DFT results

With PBEsol ΔSCF on r²SCAN+rVV10 geometries, we obtain for a surface Co atom (bonded to 9 Co, and to O of the adsorbate; 0.3 Å above the adsorbate-free surface's top heavy atom) beside intact adsorbed N2O on Co(0001) (clean surface) (surface concentration Γ = 1.19 nm⁻²) (remark: its calibration, in a metal, may not carry over; at best metastable, as a reacted form is lower; about the mean of a spin-split line) a Co 2p3/2 BE (vs. E_F, one-point calibration to experiment) of 778.28 eV.